First-principles data

Task: estimate the DFT (r2SCAN) result for Na2Pb(BO3)2 (No. 148).
Answer: average volume per atom 11 Å3/atom

Task: estimate the DFT (PBEsol) result for ScC (No. 62).
Answer: average volume per atom 12 Å3/atom

Task: estimate the DFT (PBEsol) result for Zr2Fe3Ge (No. 194).
Answer: average volume per atom 14 Å3/atom

Q: What does DFT (r2SCAN) give for RbEr(SeO3)Cl2 (No. 14)?
A: The average volume per atom is 24 Å3/atom.